Simulation summary

pristine W(110), surface W atom (bonded to 10 W, and to 2 C of the adsorbate; 0.1 Å above the adsorbate-free surface's top heavy atom) beside reacted thiophene (split into C4H4 (on W) and S (on W)), coverage 0.88 per nm²
functional: RPBE ΔSCF on r²SCAN+rVV10 geometries
remark: its lab check passed, but had no case like this; other products may be lower
W 4f7/2 binding energy (referenced to the Fermi level, calibrated to one measured line): 31.26 eV
W 4f7/2 CLS relative to the substrate component: -0.13 eV

pristine Cu(111), W atom (in C5O5W; bonded to 5 C, and to 3 Cu of the surface) of reacted W(CO)6 (split into C5O5W (on Cu) and CO (on Cu)), coverage 1.14 per nm²
functional: PBEsol ΔSCF on r²SCAN+rVV10 geometries
remark: its lab check passed, but had no case like this; its calibration, in a metal, may not carry over; other products may be lower; less sure for a transition metal in a compound
W 4f7/2 binding energy (referenced to the Fermi level, calibrated to one measured line): 31.17 eV

monoclinic-phase HfO₂(010) capacitor with W(110) electrodes and 5.6 excess O atoms per nm², W atom (bonded to 1 O at 2.41 Å, 8 W at 2.57 to 3.22 Å and 1 Al at 2.69 Å; bonded to the added Al; in the electrode's outer plane) at Al on W's site (in the electrode's outer plane) in a stack
functional: LAK ΔSCF on r²SCAN geometries
remark: atoms' shifts narrowly missed their lab check; one small model of the interface
W 4f7/2 binding energy relative to the Fermi level, calibrated to one measured line: 30.77 eV
W 4f binding energy shift with respect to the average peak position within the electrode without the defect: -0.39 eV

bare RuAl(110), W atom (in Cl4W; bonded to 4 Cl, and to 2 Ru and 2 Al of the surface) of reacted WCl6 (split into Cl4W (on Al and Ru) and 2 × Cl (on Al and Ru)), coverage 1.00 per nm²
functional: r²SCAN ΔSCF on r²SCAN+rVV10 geometries
remark: its lab check passed, but had no case like this; its calibration, in a metal, may not carry over; other products may be lower; less sure for a transition metal in a compound
W 4f7/2 binding energy (referenced to the Fermi level, calibrated to one measured line): 32.60 eV

W(110)–amorphous Al₂O₃–W(110) junction with O added at an areal density of 6.2 nm⁻², W atom (bonded to 13 W at 2.71 to 3.23 Å and 1 Al at 2.73 Å; bonded to the added Al; 2.2 Å into the electrode from the electrode's outer plane) at Al on W's site (in the electrode's outer plane) in a stack
functional: r²SCAN ΔSCF
remark: atoms' shifts narrowly missed their lab check; one small model of the interface; the stack has a lower, rebuilt form; includes a wider rearrangement of the stack
W 4f7/2 binding energy relative to the Fermi level, calibrated to one measured line: 30.98 eV
W 4f binding energy shift with respect to the average peak position within the electrode without the defect: -0.13 eV

gaseous tungsten hexachloride (WCl6), W atom (bonded to 6 Cl), isolated molecule
functional: RPBE ΔSCF on r²SCAN+rVV10 geometries
remark: its lab check passed, but lacked some of these elements; its calibration, in a metal, may not carry over; functionals disagree widely; less sure for a transition metal in a compound
E_B(W 4f7/2) (E_vac = 0, calibrated to one experimental line): 42.65 eV